First-principles data

At the r2SCAN+rVV10 level, triclinic C12H12Br4CuN2 [P-1] shows a ΔHf of -0.08 eV/atom.
According to DFT-r2SCAN, orthorhombic HoPtGe2 [Immm] has a plasma frequency of 3.43 eV, a Fermi velocity vF (rms) of 5.67 ×10⁵ m/s, a λ × ρ0 of 25.8 ×10⁻¹⁶ Ω m², a lowest Drude plasma frequency of 2.41 eV, a plasma frequency along the direction where it is highest of 4.20 eV and a ρλ along the most favorable axis of 18.4 ×10⁻¹⁶ Ω m².
At the DFT-r2SCAN level, tetragonal Mn6RuPt [P4/mmm] shows a Bader partial charge averaged over Mn sites of 0.44 e, a Bader partial charge averaged over Ru sites of -1.06 e and a Bader partial charge averaged over Pt sites of -1.59 e.
At the r2SCAN+U shifted to the HSE06 gap level, triclinic Li2MnV(PO4)2F2 [P-1] shows a RI (long-wavelength limit) of 1.76, an optical dielectric constant of 3.08, a n(589 nm) of 1.87, a birefringence Δn at long wavelengths of 0.266, a Δn(589 nm) of 0.496 and a lowest photon energy with direct absorption coefficient α_dir ≥ 1 μm⁻¹ of 2.55 eV.
According to DFT-r2SCAN, monoclinic Sr2AcPaN4 [P2/m] has a me* (DOS) of 0.53 m_0, a Nc at 300 K of 9.6e+18 cm^-3, an energy offset of the second conduction band from the first of 0.54 eV, a hole eff. mass of 0.99 m_0, a mh* (DOS) of 1.5 m_0 and an effective density of states in the valence band at 300 K of 4.7e+19 cm^-3.
At the DFT-r2SCAN level, RbLiCrO4 [P63] shows an incompressibility of 33 GPa.
At the DFT-r2SCAN level, orthorhombic Mg5TaIr6 [Immm] shows a ΔHf of -0.53 eV/atom.
At the r2SCAN+rVV10 level, triclinic C12H10CuN6O3 [P-1] shows a c-axis hole effective mass of 7.3 m_0.
According to r2SCAN+rVV10, tetragonal Zn4AsPI2 [I-4] has a minimum zinc–phosphorus bond distance d_min of 2.28 Å, a minimum zinc–arsenic bond distance d_min of 2.36 Å and a minimum zinc–iodine bond distance d_min of 2.86 Å.
At the DFT-r2SCAN level, tetragonal Co5Sn7 [I4mm] shows a total magnetic moment per atom of 0.00 Bohr magnetons per atom.
According to DFT-r2SCAN, tetragonal Y2Ir3CuP4 [P-4m2] has a main component Vzz of the EFG tensor at Y of 1.43 ×10²¹ V/m², an electric field gradient asymmetry η at the yttrium nucleus of 0.38, a main component Vzz of the EFG tensor at Cu of 0.39 ×10²¹ V/m², an electric field gradient asymmetry η at the copper nucleus of 0.00, a magnitude of CQ(Cu) of 2.10 MHz and a highest zero-field quadrupole resonance frequency of the Cu nuclei of 1.05 MHz.
At the DFT-r2SCAN level, Zr3Co2Ir [Cmmm] shows a main component Vzz of the EFG tensor at Co of -0.75 ×10²¹ V/m², an electric field gradient asymmetry η at the cobalt nucleus of 0.14, a magnitude of CQ(Co) of 7.57 MHz and a highest zero-field quadrupole resonance frequency of the Co nuclei of 1.62 MHz.